{"compound": "Fe7Co", "space_group": "Im-3m, No. 229", "method": "LAK", "density of states within about 0.2 eV of the Fermi energy [states/eV per atom]": 0.710, "near-E_F spin polarization [%]": -69.68, "maximum atom-resolved spin moment [μB]": 2.943}